Calculated properties

C in place of N at the interface of TiN(111) on GaN(10-10), 3.03×10¹⁴ per cm² by r2SCAN (remark: the contact is strongly strained; a lone dopant may differ; an idealized interface; this method failed its lab check on Si and Ge) → energy relative to the main interface site (in place of N, in the interior of GaN) 1.32 eV, energy relative to the main interface site (in place of N, in the sixth atomic layer of GaN) 1.16 eV, energy relative to the main interface site (in place of N, in the third atomic layer of GaN) 0.87 eV, energy relative to the main interface site (in place of N, in the second atomic layer of GaN) 0.22 eV, energy relative to the main interface site (in place of N, in the first atomic layer of GaN) 0.59 eV, energy relative to the main interface site (in place of N, in the first atomic layer of TiN) 0.39 eV
carbon replacing germanium at the interface between NiGe(001) and Ge(001), 1.03×10¹⁴ per cm² by r2SCAN (remark: another sort of site lies lower; the contact is strongly strained; an idealized interface; this method failed its lab check) → energy relative to the main interface site (in place of Ge, in the interior of Ge) 0.69 eV, energy relative to the main interface site (in place of Ge, in the seventh atomic layer of Ge) 0.60 eV, energy relative to the main interface site (in place of Ge, in the third atomic layer of Ge) 0.15 eV, energy relative to the main interface site (in place of Ge, in the second atomic layer of Ge) 0.03 eV, energy relative to the main interface site (in place of Ge, in the first atomic layer of Ge) 0.00 eV, energy relative to the main interface site (as an interstitial, in the interface) -0.52 eV
P in place of Si at the interface of TiSi(101) on Si(001), 1.69×10¹⁴ per cm² by r2SCAN (remark: an idealized interface; this method failed its lab check) → energy relative to the main interface site (in place of Si, in the interior of Si) 0.95 eV, energy relative to the main interface site (in place of Si, in the seventh atomic layer of Si) 0.85 eV, energy relative to the main interface site (in place of Si, in the third atomic layer of Si) 0.54 eV, energy relative to the main interface site (in place of Si, in the second atomic layer of Si) 0.19 eV, energy relative to the main interface site (in place of Si, in the first atomic layer of Si) 0.52 eV, energy relative to the main interface site (in place of Si, in the first atomic layer of TiSi) 0.07 eV
Sb replacing As at the interface between In0.5Al0.5As and the In0.5Ga0.5As(001) substrate, 1.44×10¹⁴ per cm² by r2SCAN → energy relative to the main interface site (in place of As, in the interior of In0.5Ga0.5As) 0.00 eV, energy relative to the main interface site (in place of As, in the seventh atomic layer of In0.5Ga0.5As) 0.00 eV, energy relative to the main interface site (in place of As, in the third atomic layer of In0.5Ga0.5As) 0.00 eV, energy relative to the main interface site (in place of As, in the first atomic layer of In0.5Ga0.5As) 0.07 eV, energy relative to the main interface site (in place of As, in the second atomic layer of In0.5Al0.5As) 0.14 eV, energy relative to the main interface site (in place of As, in the interior of In0.5Al0.5As) 0.14 eV
Cl as an interstitial at the interface of Si0.5Ge0.5 on Si(111), 1.95×10¹⁴ per cm² by r2SCAN (remark: the alloy is an ordered stand-in) → energy relative to the main interface site (as an interstitial, in the interior of Si) 0.23 eV, energy relative to the main interface site (as an interstitial, in the interface) 0.00 eV, energy relative to the main interface site (as an interstitial, in the interior of Si0.5Ge0.5) -0.03 eV
Pd/GaN junction, Pd(001) on GaN(0001), with Si_Ga at the interface, 1.42×10¹⁴ per cm² by HSE06 (remark: a lone dopant may differ; an idealized interface; the same calculation in r2SCAN failed its lab check on Si and Ge) → energy relative to the main interface site (in place of Ga, in the interior of GaN) 1.47 eV, energy relative to the main interface site (in place of Ga, in the third atomic layer of GaN) 0.00 eV
Se substituting for Si at the Er3Si5(0001)/Si(111) interface, 1.3×10¹⁴ per cm² by r2SCAN (remark: a lone dopant may differ; an idealized interface; this method failed its lab check) → energy relative to the main interface site (in place of Si, in the interior of Si) 1.73 eV, energy relative to the main interface site (in place of Si, in the sixth atomic layer of Si) 1.71 eV, energy relative to the main interface site (in place of Si, in the third atomic layer of Si) 1.61 eV, energy relative to the main interface site (in place of Si, in the first atomic layer of Si) 0.62 eV, energy relative to the main interface site (in place of Si, in the second atomic layer of Er3Si5) 0.00 eV, energy relative to the main interface site (in place of Si, in the interior of Er3Si5) -0.87 eV
Ga substituting for Si at the ScSi(010)/Si(001) interface, 1.69×10¹⁴ per cm² by r2SCAN (remark: a lone dopant may differ; an idealized interface; this method failed its lab check) → energy relative to the main interface site (in place of Si, in the interior of Si) 1.13 eV, energy relative to the main interface site (in place of Si, in the seventh atomic layer of Si) 0.83 eV, energy relative to the main interface site (in place of Si, in the third atomic layer of Si) 0.12 eV, energy relative to the main interface site (in place of Si, in the second atomic layer of Si) 0.00 eV, energy relative to the main interface site (in place of Si, in the first atomic layer of Si) 0.55 eV, energy relative to the main interface site (in place of Si, in the third atomic layer of ScSi) 0.72 eV
hydrogen interstitial at the interface between SiO2 and the Si0.5Ge0.5(001) substrate, 1.62×10¹⁴ per cm² by r2SCAN (remark: another sort of site lies lower; a nearly equal site gives another shift; energies inside the oxide are probably several eV too high; an idealized interface; this method failed its lab check) → energy relative to the main interface site (as an interstitial, in the interior of Si0.5Ge0.5) 0.32 eV, energy relative to the main interface site (as an interstitial, in the interface) 0.00 eV, energy relative to the main interface site (in place of O, in the interface) -0.46 eV, energy relative to the main interface site (in place of O, in the interior of SiO2) 0.74 eV, energy relative to the main interface site (as an interstitial, in the interior of SiO2) 0.89 eV
Mg replacing Al or Ga at the interface of Al0.25Ga0.75As grown on GaAs(001), 1.56×10¹⁴ per cm² by r2SCAN → energy relative to the main interface site (in place of Ga, in the interior of GaAs) 0.00 eV, energy relative to the main interface site (in place of Ga, in the seventh atomic layer of GaAs) 0.00 eV, energy relative to the main interface site (in place of Ga, in the third atomic layer of GaAs) 0.01 eV, energy relative to the main interface site (in place of Ga, in the first atomic layer of GaAs) 0.00 eV, energy relative to the main interface site (in place of Al, in the second atomic layer of Al0.25Ga0.75As) 0.03 eV, energy relative to the main interface site (in place of Ga, in the second atomic layer of Al0.25Ga0.75As) 0.00 eV
Zn replacing Al or Ga at the interface of AlN grown on GaN(0001), 2.85×10¹⁴ per cm² by r2SCAN → energy relative to the main interface site (in place of Ga, in the interior of GaN) 0.05 eV, energy relative to the main interface site (in place of Ga, in the fifth atomic layer of GaN) 0.02 eV, energy relative to the main interface site (in place of Ga, in the third atomic layer of GaN) 0.01 eV, energy relative to the main interface site (in place of Ga, in the first atomic layer of GaN) 0.00 eV, energy relative to the main interface site (in place of Al, in the second atomic layer of AlN) 0.07 eV, energy relative to the main interface site (in place of Al, in the interior of AlN) 0.26 eV
Co in place of Ti at the interface of Ti5Si3(0001) on Si(111), 1.95×10¹⁴ per cm² by HSE06 (remark: another sort of site lies lower; a nearly equal site gives another shift; the contact is strongly strained; an idealized interface; the same calculation in r2SCAN failed its lab check) → energy relative to the main interface site (as an interstitial, in the interface) -0.46 eV, energy relative to the main interface site (in place of Ti, in the first atomic layer of Ti5Si3) 0.00 eV
substitutional Mg impurity (Ge or Si site) at the Si0.75Ge0.25-on-Si(110) interface, 1.19×10¹⁴ per cm² by r2SCAN (remark: another sort of site lies lower; the alloy is an ordered stand-in) → energy relative to the main interface site (in place of Ge, in the first atomic layer of Si0.75Ge0.25) 0.04 eV, energy relative to the main interface site (in place of Si, in the first atomic layer of Si0.75Ge0.25) 0.00 eV, energy relative to the main interface site (in place of Si, in the second atomic layer of Si0.75Ge0.25) 0.00 eV, energy relative to the main interface site (in place of Ge, in the second atomic layer of Si0.75Ge0.25) 0.01 eV, energy relative to the main interface site (in place of Ge, in the interior of Si0.75Ge0.25) 0.00 eV, energy relative to the main interface site (as an interstitial, in the interior of Si0.75Ge0.25) -0.08 eV
NiSi(101)/Si(111) interface with La substituted for Ni, 1.95×10¹⁴ per cm² by r2SCAN (remark: another sort of site lies lower; a lone dopant may differ; an idealized interface; this method failed its lab check) → energy relative to the main interface site (as an interstitial, in the interface) 0.02 eV, energy relative to the main interface site (in place of Ni, in the interface) 0.00 eV, energy relative to the main interface site (in place of Ni, in the second atomic layer of NiSi) 0.29 eV, energy relative to the main interface site (in place of Ni, in the interior of NiSi) 3.84 eV, energy relative to the main interface site (in place of Si, in the interior of NiSi) 3.21 eV
Se substituting for Si at the Si(001)/SiO2 interface (rough model), 1.69×10¹⁴ per cm² by HSE06 (remark: another sort of site lies lower; energies inside the oxide are probably several eV too high; a lone dopant may differ; an idealized interface; this method failed its lab check) → energy relative to the main interface site (in place of Si, in the interior of Si) 1.02 eV, energy relative to the main interface site (in place of Si, in the second atomic layer of Si) 0.00 eV, energy relative to the main interface site (in place of O, in the interface) -1.32 eV, energy relative to the main interface site (in place of Si, in the interior of SiO2) 7.93 eV
substitutional As impurity (Ge or Si site) at the Si0.75Ge0.25-on-Si(001) interface, 1.69×10¹⁴ per cm² by HSE06 (remark: the alloy is an ordered stand-in) → energy relative to the main interface site (in place of Si, in the interior of Si) 0.01 eV, energy relative to the main interface site (in place of Si, in the third atomic layer of Si) 0.00 eV, energy relative to the main interface site (in place of Si, in the second atomic layer of Si) 0.00 eV, energy relative to the main interface site (in place of Ge, in the interior of Si0.75Ge0.25) -0.02 eV
N substituting for Si at the Ti5Si3(10-11)/Si(001) interface, 1.69×10¹⁴ per cm² by r2SCAN (remark: another sort of site lies lower; the contact is strongly strained; an idealized interface; this method failed its lab check) → energy relative to the main interface site (as an interstitial, in the interior of Si) 4.49 eV, energy relative to the main interface site (in place of Si, in the interior of Si) 4.53 eV, energy relative to the main interface site (in place of Si, in the seventh atomic layer of Si) 4.46 eV, energy relative to the main interface site (in place of Si, in the third atomic layer of Si) 3.20 eV, energy relative to the main interface site (in place of Si, in the first atomic layer of Si) 2.26 eV, energy relative to the main interface site (in place of Si, in the third atomic layer of Ti5Si3) 2.23 eV
C substituting for Si at the NiSi(010)/Si(001) interface, 1.69×10¹⁴ per cm² by HSE06 (remark: another sort of site lies lower; an idealized interface; the same calculation in r2SCAN failed its lab check) → energy relative to the main interface site (in place of Si, in the interior of Si) 0.82 eV, energy relative to the main interface site (in place of Si, in the third atomic layer of Si) 0.64 eV, energy relative to the main interface site (as an interstitial, in the interface) -0.37 eV, energy relative to the main interface site (in place of Si, in the first atomic layer of NiSi) 0.00 eV, energy relative to the main interface site (in place of Si, in the interior of NiSi) 2.89 eV
Y in place of Ni at the interface of NiSi(101) on Si(111), 1.95×10¹⁴ per cm² by r2SCAN (remark: another sort of site lies lower; a lone dopant may differ; an idealized interface; this method failed its lab check) → energy relative to the main interface site (as an interstitial, in the interior of Si) 3.63 eV, energy relative to the main interface site (as an interstitial, in the interface) -0.40 eV, energy relative to the main interface site (in place of Ni, in the second atomic layer of NiSi) 0.00 eV, energy relative to the main interface site (in place of Ni, in the interior of NiSi) 2.77 eV, energy relative to the main interface site (in place of Si, in the interior of NiSi) 1.73 eV
substitutional S impurity (Ge or Si site) at the Si0.75Ge0.25-on-Si(110) interface, 1.19×10¹⁴ per cm² by HSE06 (remark: the alloy is an ordered stand-in) → energy relative to the main interface site (in place of Si, in the interior of Si) 0.10 eV, energy relative to the main interface site (in place of Ge, in the first atomic layer of Si0.75Ge0.25) 0.00 eV, energy relative to the main interface site (in place of Ge, in the second atomic layer of Si0.75Ge0.25) 0.00 eV, energy relative to the main interface site (in place of Ge, in the interior of Si0.75Ge0.25) -0.03 eV
Fe replacing Al or In at the interface of In0.5Al0.5As grown on InP(001), 1.43×10¹⁴ per cm² by r2SCAN → energy relative to the main interface site (in place of In, in the interior of InP) 0.03 eV, energy relative to the main interface site (in place of In, in the seventh atomic layer of InP) 0.03 eV, energy relative to the main interface site (in place of In, in the third atomic layer of InP) 0.00 eV, energy relative to the main interface site (in place of In, in the first atomic layer of InP) 0.04 eV, energy relative to the main interface site (in place of Al, in the second atomic layer of In0.5Al0.5As) 0.12 eV, energy relative to the main interface site (in place of In, in the interior of In0.5Al0.5As) 0.17 eV
Bi in place of Si at the interface of CoSi2(001) on Si(001), sevenfold, 1.69×10¹⁴ per cm² by HSE06 (remark: the contact is strongly strained; an idealized interface; the same calculation in r2SCAN failed its lab check) → energy relative to the main interface site (in place of Si, in the interior of Si) 0.66 eV, energy relative to the main interface site (in place of Si, in the third atomic layer of Si) 0.00 eV, energy relative to the main interface site (in place of Si, in the interior of CoSi2) 1.71 eV
type-A NiSi2 contact on Si(111), NiSi2(111)∥Si(111), with Ga dopant atoms on interfacial Si sites, 1.95×10¹⁴ per cm² by r2SCAN (remark: an idealized interface; this method failed its lab check) → energy relative to the main interface site (in place of Si, in the interior of Si) 0.63 eV, energy relative to the main interface site (in place of Si, in the sixth atomic layer of Si) 0.61 eV, energy relative to the main interface site (in place of Si, in the third atomic layer of Si) 0.55 eV, energy relative to the main interface site (in place of Si, in the second atomic layer of Si) 0.52 eV, energy relative to the main interface site (in place of Si, in the first atomic layer of Si) 0.45 eV, energy relative to the main interface site (in place of Si, in the first atomic layer of NiSi2) 0.05 eV
Bi substituting for Si at the MoSi2(110)/Si(001) interface, 1.12×10¹⁴ per cm² by r2SCAN (remark: a nearly equal site gives another shift; an idealized interface; this method failed its lab check) → energy relative to the main interface site (in place of Si, in the interior of Si) 1.00 eV, energy relative to the main interface site (in place of Si, in the seventh atomic layer of Si) 0.80 eV, energy relative to the main interface site (in place of Si, in the third atomic layer of Si) 0.05 eV, energy relative to the main interface site (in place of Si, in the second atomic layer of Si) 0.13 eV, energy relative to the main interface site (in place of Si, in the first atomic layer of Si) 0.00 eV, energy relative to the main interface site (in place of Si, in the interior of MoSi2) 3.33 eV
Si in place of Ge at the interface of NiGe(212) on Ge(001), 1.55×10¹⁴ per cm² by r2SCAN (remark: the contact is strongly strained; an idealized interface; this method failed its lab check) → energy relative to the main interface site (in place of Ge, in the interior of Ge) 0.41 eV, energy relative to the main interface site (in place of Ge, in the seventh atomic layer of Ge) 0.40 eV, energy relative to the main interface site (in place of Ge, in the third atomic layer of Ge) 0.40 eV, energy relative to the main interface site (in place of Ge, in the first atomic layer of Ge) 0.27 eV, energy relative to the main interface site (in place of Ge, in the second atomic layer of NiGe) 0.00 eV, energy relative to the main interface site (in place of Ge, in the third atomic layer of NiGe) 0.05 eV
Mn replacing Ga or In at the interface of In0.25Ga0.75As grown on GaAs(001), 1.56×10¹⁴ per cm² by r2SCAN → energy relative to the main interface site (in place of Ga, in the interior of In0.25Ga0.75As) -0.02 eV
Al substituting for Si at the MoSi2(001)/Si(110) interface, 1.59×10¹⁴ per cm² by HSE06 (remark: the contact is strongly strained; an idealized interface; the same calculation in r2SCAN failed its lab check) → energy relative to the main interface site (in place of Si, in the interior of Si) 1.67 eV, energy relative to the main interface site (in place of Si, in the second atomic layer of Si) 1.02 eV, energy relative to the main interface site (in place of Si, in the first atomic layer of MoSi2) 0.00 eV, energy relative to the main interface site (in place of Si, in the interior of MoSi2) 0.63 eV
interstitial K at the interface between SiO2 and Si(110), modelled as abrupt, 1.59×10¹⁴ per cm² by r2SCAN (remark: another sort of site lies lower; a nearly equal site gives another shift; energies inside the insulator are largely the cost of charging the slab; a lone dopant may differ; an idealized interface; this method failed its lab check) → energy relative to the main interface site (in place of Si, in the interior of Si) 5.46 eV, energy relative to the main interface site (as an interstitial, in the interior of Si) 5.67 eV, energy relative to the main interface site (in place of O, in the interface) -0.37 eV, energy relative to the main interface site (as an interstitial, in the interface) 0.00 eV, energy relative to the main interface site (as an interstitial, in the interior of SiO2) 1.00 eV
Be_Ga substitutional defect at the interface between Au(001) and GaAs(001), 1.56×10¹⁴ per cm² by r2SCAN (remark: a nearly equal site gives another shift; an idealized interface; this method failed its lab check on Si and Ge) → energy relative to the main interface site (in place of Ga, in the interior of GaAs) 0.39 eV, energy relative to the main interface site (in place of Ga, in the seventh atomic layer of GaAs) 0.27 eV, energy relative to the main interface site (in place of Ga, in the third atomic layer of GaAs) 0.00 eV, energy relative to the main interface site (in place of Ga, in the first atomic layer of GaAs) 0.03 eV
substitutional Si on the Al, Ga or In site at the In0.5Al0.5P/In0.5Ga0.5P(001) heterointerface, 1.55×10¹⁴ per cm² by HSE06 → energy relative to the main interface site (in place of In, in the interior of In0.5Ga0.5P) -0.01 eV, energy relative to the main interface site (in place of In, in the fourth atomic layer of In0.5Ga0.5P) 0.00 eV, energy relative to the main interface site (in place of In, in the second atomic layer of In0.5Ga0.5P) -0.01 eV, energy relative to the main interface site (in place of In, in the interior of In0.5Al0.5P) 0.15 eV
Ti in place of Co at the interface of CoSi2(001) on Si(001), sevenfold, 1.69×10¹⁴ per cm² by r2SCAN (remark: another sort of site lies lower; the contact is strongly strained; a lone dopant may differ; an idealized interface; this method failed its lab check) → energy relative to the main interface site (as an interstitial, in the interior of Si) 1.61 eV, energy relative to the main interface site (as an interstitial, in the interface) -1.52 eV, energy relative to the main interface site (in place of Co, in the first atomic layer of CoSi2) 0.00 eV, energy relative to the main interface site (in place of Co, in the third atomic layer of CoSi2) 0.33 eV, energy relative to the main interface site (in place of Co, in the interior of CoSi2) 0.83 eV, energy relative to the main interface site (as an interstitial, in the interior of CoSi2) -1.17 eV
substitutional Cd on the Al, Ga or In site at the In0.5Al0.5P/In0.5Ga0.5P(001) heterointerface, 1.55×10¹⁴ per cm² by r2SCAN → energy relative to the main interface site (in place of Al, in the first atomic layer of In0.5Al0.5P) 0.06 eV, energy relative to the main interface site (in place of In, in the interior of In0.5Al0.5P) 0.23 eV, energy relative to the main interface site (in place of Al, in the interior of In0.5Al0.5P) 0.11 eV